Computed values

When P substituting for Al at the Σ3 (112)[1-10] symmetric tilt grain boundary in CsCl-type NiAl (one solute atom per 0.80 nm²) is calculated with RPBE (remark: not checked against measurements), the segregation energy at the most stable site, relative to a substitutional site in bulk NiAl (negative = favorable segregation) is -0.38 eV.
When the reaction Hf(OCH3)2* + 2 Cl* → Hf vacancy + HfCl2(OCH3)2(g) at a top Hf atom (originally bonded to 4 O and 3 Cl) on chlorinated m-HfO2(-111) with 9.2 Cl/nm² (1.31 nm² cell) is calculated with r2SCAN+rVV10 (remark: not checked against measurements; includes the strain of a crowded layer; may include a rearrangement of the surface), the desorption energy of the etching product is 2.68 eV.
When the gas-phase reaction TaO(OiPr)3 → Ta(O)H(OiPr)2 + Me2CO is calculated with PBE0-D3(BJ), the size of the imaginary frequency along the reaction coordinate at the transition state is 148 cm-1, the C-H distance of the breaking bond at the TS is 2.064 Å, the Ta-O distance of the breaking bond at the TS is 2.243 Å and the Ta···H separation in the TS structure for the nascent bond is 1.847 Å.
When SiMe4 adsorbed on hydroxylated monoclinic ZrO2(-111), with 4.5 bridging OH per nm² (coverage 0.75 per nm², intact) is calculated with ωB97M-V//r2SCAN+rVV10 (remark: not checked against measurements), the Ead (negative values indicate attraction to the surface) is -0.66 eV.
We ran PBE0-D3(BJ) on r2SCAN+rVV10 geometries on the reaction Si-Si + NH3 → Si-NH2 + H-Si of one molecule with one Si-Si bond in SiOₓ glass (x = 1.5, simulated as Si44O66) (at one 2.29 Å bond picked as typical, with the attacked Si bonded to 2 O and 2 Si, and the leaving Si to 1 O and 3 Si at angles of 101°, 104° and 110° to the bond) (remark: barely checked against measurements; the glass is a bond-switching model; other bonds change too; probably about 0.2 eV too low, to judge by coupled cluster on molecules) and found that its E(TS) − E(free molecule) − E(empty glass) is 2.79 eV and its barrier to reaction from the molecule's energetically most favourable state beside the bond is 3.38 eV.
When the aqueous [Si(C2H4NO2)(OH)3] complex (trigonal bipyramidal, singlet, ligand bound by 1 amine N and 1 carboxyl O; ligand, in any protonation state: glycinate) is calculated with ωB97M-V/SMD//B3LYP-D4 with 12 explicit outer waters, the combined IAO charge of all outer-sphere H2O molecules is -0.05 e.
We ran r2SCAN ΔSCF on r2SCAN+rVV10 geometries on a surface Ti atom (bonded to H and 3 O, and to 2 Cl and Mo of the adsorbate; 0.8 Å above the adsorbate-free surface's top heavy atom) beside intact adsorbed MoCl5 on O-terminated TiN(111) (1 ML of O on the sites of the next N layer, with H on one third of the O atoms) (coverage 1.08 per nm²) (remark: its lab check passed, but had no case like this; an idealized termination; may be in another magnetic state; a bond of the surface opens) and found that its initial-state component of the Ti 2p3/2 binding energy shift with respect to the substrate line is 1.46 eV.
When a C atom (in C6H18HfN3; bonded to 3 H and N; one of 6 alike) of the adsorbed product of the step N-H* + Hf(NMe2)4 → N-Hf(NMe2)3* + HNMe2 on (10-10) surface of AlN with one NH2 group bound to each outermost aluminum atom and one hydrogen atom to each outermost nitrogen atom (coverage 1.08 per nm²) is calculated with r2SCAN ΔSCF on r2SCAN+rVV10 geometries (remark: not checked against measurements; the product may have lower forms), the ΔEB(C 1s) vs. C bonded to 3 H and 1 N in Hf(NMe2)4(g) is -1.54 eV, the initial-state C 1s CLS vs C bonded to 3 H and N in Hf(NMe2)4(g) is -0.63 eV and the screening contribution ΔE_scr to the C 1s XPS shift from C with 3 H and one N as nearest neighbours in Hf(NMe2)4 vapour is -0.91 eV.
We ran rev-vdW-DF2 on H transfer to the surface (H2O* → OH* + H*) on the Si-terminated (112) slab of tetragonal MoSi2 with a preadsorbed O layer of 14.5 atoms nm⁻² (1.24 nm² cell) (remark: this method missed its lab check on clean surfaces' barriers; the surface itself rearranges; the layer has a lower arrangement that the search missed; the barrier may be too high, as the path starts above the reactants' lowest state; the layer rearranges into a higher form than its reference, and a lower one may exist; may include a further rebuilding of the surface) and found that its intrinsic activation energy of the surface step, from the adsorbed reactant is 1.54 eV.
We ran HSE06 on r2SCAN geometries on an In atom (bonded to 6 O; 2.63 Å from the defect) at interstitial H (charge -1; as a hydroxyl; nearest metals In at 2.4 Å, In at 2.6 Å, Zn at 2.6 Å, In at 2.6 Å and In at 3.3 Å) in amorphous In-Ga-Zn oxide (In:Ga:Zn = 2:1:1) (remark: such values missed their lab check, which had only other elements; a learned potential made the glass; it may ionize in a larger cell; metals trap two of the electrons, and in HSE06 such forms are almost never as stable as charge +1) and found that its C_Q(¹¹⁵In) is 221 MHz.
When a Zn atom (with a share of the trapped electrons; neighbours O at 2.02, 2.07 and 2.08 Å; nearest metal Zn at 2.51 Å; 1.6 Å from the defect) at an O vacancy (charge 0; the missing O was bonded to 2 In and 2 Zn; nearest metals Zn at 1.6 Å, Zn at 1.7 Å, In at 1.9 Å, In at 2.6 Å and Ga at 3.4 Å) in amorphous mixed oxide of indium, gallium and zinc in the atomic proportions 2:1:2 is calculated with HSE06 ΔSCF on r2SCAN geometries (remark: not checked against measurements; a learned potential made the glass), the Zn 2p core-level binding energy shift relative to the Zn average in the defect-free film is 0.21 eV.
When gaseous CF3C(O)CHC(CF2)OH is calculated with ωB97M-V//ωB97X-D3(BJ) (remark: not checked against measurements), the adiabatic EA is 2.74 eV.